Simulation summary

the reaction Sc(Me-amd)3(g) + 3 Al(CH3)3(g) → Al3Sc(s) + 3 CH3CHNCH3(g) + 9/2 C2H4(g) + 3 HCN(g) + 6 H2(g), Me-amd: N,N'-dimethylacetamidinate by rev-vdW-DF2 (remark: this method missed its lab check, putting depositions too far uphill) → ZPE-uncorrected reaction energy (electronic energies only) 12.69 eV, free energy change of the reaction at 200 °C, 1 bar of each gas 3.93 eV, free energy change of the reaction at 300 °C, 1 bar of each gas 2.40 eV, free energy change of the reaction at 400 °C, 1 bar of each gas 0.89 eV
2H-moly disulfide, N–vacancy complex (N(S)–Va(S)), 2H polytype, at the measured lattice, charge +1, atom: N with 3 Mo at 1.93 Å, part of the defect by r2SCAN ΔSCF (remark: such values missed their lab check) → N 1s core-level binding energy shift relative to substitutional N on the S site in charge state -1 2.21 eV, initial-state contribution to the N 1s core-level shift relative to substitutional N on the S site in charge state -1 2.03 eV, N 1s XPS shift due to final-state effects (referenced to nitrogen substituting for sulfur in the -1 charge state) 0.18 eV
a-InGaZnO4 (cooling rate 270 K/ps), 24 Ga atoms, pristine, quenched model 4 by r²SCAN (remark: such values missed their lab check; a learned potential made the glass) → average magnitude of the ⁷¹Ga quadrupole coupling constant C_Q over all Ga atoms 15.3 MHz, ⁷¹Ga QCC C_Q (mean magnitude over the 12 atoms with oxygen coordination number 4) 15.5 MHz, ⁷¹Ga QCC C_Q (mean magnitude over the 11 atoms with oxygen coordination number 5) 14.1 MHz
Ga2O3 in the amorphous phase, Ga atom (bonded to 4 O and 1 H; to 4 O without the defect; 1.93 Å from the defect) at an O vacancy holding one H (charge -1; as H on metal; the missing O was bonded to 3 Ga; nearest metals Ga at 1.3 Å, Ga at 1.8 Å, Ga at 2.5 Å, Ga at 3.0 Å and Ga at 3.1 Å) by r²SCAN (remark: not checked against measurements; a learned potential made the glass; metals trap two of the electrons, and in HSE06 such forms are almost never as stable as charge +1; without the cell's charged background, about 0.2 eV higher per unit of positive charge; with the core hole its sign may differ) → initial-state contribution to the Ga 1s binding energy shift from the average over Ga atoms in the defect-free film 0.28 eV, defect-induced initial-state shift in the Ga 1s binding energy of the same atom 0.01 eV
the gas-phase dissociative electron attachment e⁻ + Rh(Me-amd)(cod) → Rh(cod) + Me-amd⁻, Me-amd: N,N'-dimethylacetamidinato, cod: 1,5-cyclooctadiene by r2SCAN-D4//ωB97X-D3(BJ) (remark: not checked against measurements) → 0 K thermochemical threshold energy 2.24 eV
Ru(0001), with a quarter layer of O in hcp hollows (2×2), reaction SiMe3(NMe2) → SiMe3* + NMe2* (SiMe3(NMe2) = (dimethylamino)trimethylsilane), 1.01 nm² cell, gas at 10 Pa by transition-state theory on optB88-vdW//r2SCAN+rVV10 (remark: r2SCAN+rVV10 missed its lab check on sticking probabilities; a higher saddle may lie on the way; with estimated vibrations) → log10 of the first-order rate constant for reaction of the adsorbed species, in s⁻¹, at 250 °C 5.1
gas-phase reaction Hf(NH2)3(NMe2) → Hf(NH2)2(NMe2) + NH2 by a collision-limit estimate on r2SCAN-D4//PBE0-D3(BJ) (remark: not checked against measurements; a structure keeps a stray imaginary mode) → upper limit of log10 k∞ (k∞ in s⁻¹) at 200 °C -27.8, upper limit of log10 k∞ (k∞ in s⁻¹) at 300 °C -19.9, upper limit of log10 k∞ (k∞ in s⁻¹) at 400 °C -14.3
P substituting for Cu at the (112)[1-10] symmetric tilt grain boundary in θ-CuAl2, 1.21 solute atoms per nm² by r2SCAN + Landauer transport (remark: this method missed its lab check on pure metals' clean boundaries; may include another fault beside the boundary; a lower structure may exist; may not be converged) → solute-induced increase in specific grain boundary resistance 0.143 fΩ m², Sharvin-corrected specific resistance 0.730 fΩ m², average electron reflection coefficient 42.1 %, G/A (Landauer) 0.5760 ×10¹⁵ S/m²